DFT results

Task: estimate the HSE06 hybrid DFT result for tetragonal CsRbCd₂SbAs (P4mm).
Answer: ΔE relative to the Imm2 configuration 5.526 meV atom⁻¹